First-principles data

- VSe2 in Pa-3, under an applied pressure of 3 GPa: PBEsol (remark: doubtful) density of states within about 0.4 eV of the Fermi level 0.797 states/eV per atom, spin polarisation near the Fermi level 19.00 %
- CoTe in P6_3/mmc, cell parameters taken from CrTe: r²SCAN density of states within about 0.2 eV of the Fermi level 0.911 states/eV per atom, mean Fermi velocity 3.205 10⁵ m/s, spin polarisation near the Fermi level -19.37 %
- Ti3TaO8 in Immm: r²SCAN (remark: doubtful: it includes the strain energy of another functional's geometry) energy of formation -3.26 eV per atom
- YInN2 in P3m1: PET-OMAD-S (machine-learned potential) shear modulus (Hill average) 34.51 GPa, Young's modulus (Hill average) 94.31 GPa, elastic constant C11 189.7 GPa, elastic constant C12 116.0 GPa, elastic constant C13 99.16 GPa, elastic constant C33 113.7 GPa